Compound, Case, Functional, Remark, Atomic s spin population ρs in the PAW sphere [electrons], on-site p spin magnetisation within the PAW radius [electrons], d-orbital spin population in the atom's PAW sphere [electrons]
amorphous Ga-Zn mixed oxide with a molar Ga-to-Zn ratio of 1:5, "Zn atom (neighbours O at 1.92, 1.99 and 2.03 Å; H at 1.71 Å; nearest metal Zn at 2.93 Å; 1.71 Å from the defect) at an O vacancy holding one H (charge 0; as H on metal; the missing O was bonded to 5 Zn; nearest metals Zn at 2.0 Å, Zn at 2.2 Å, Zn at 2.2 Å, Zn at 2.4 Å and Zn at 2.5 Å)", r²SCAN, a learned potential made the glass; it may ionize in a larger cell; this form is never the stable one in HSE06, 0.003, 0.006, 0.002
amorphous InGaZnO4 of low density (5.24 g/cm³), "In atom (neighbours O at 2.12, 2.12, 2.15, 2.16 and 2.23 Å; nearest metal Zn at 3.19 Å; 3.91 Å from the defect) at an O vacancy with one H 3.8 Å away (charge 0; as H on metal; the missing O was bonded to 1 In and 2 Zn; the metals nearest to the vacant site are Zn at 1.8 Å, In at 1.9 Å, Zn at 2.1 Å, Zn at 2.5 Å and Zn at 3.2 Å)", HSE06 on r2SCAN geometries, a learned potential made the glass; this form is never the stable one in HSE06, 0.002, 0.001, 0.000
amorphous Ga-Zn mixed oxide with a molar Ga-to-Zn ratio of 5:1, "Ga atom (neighbours O at 1.82, 1.84, 1.87 and 1.93 Å; nearest metal Ga at 3.03 Å; 3.8 Å from the defect) at an O vacancy holding one H (charge 0; as H on metal; the missing O was bonded to 3 Ga; nearest metals Ga at 1.8 Å, Ga at 1.9 Å, Ga at 2.5 Å, Ga at 3.0 Å and Zn at 3.0 Å)", r²SCAN, a learned potential made the glass; this form is never the stable one in HSE06, -0.002, -0.001, 0.001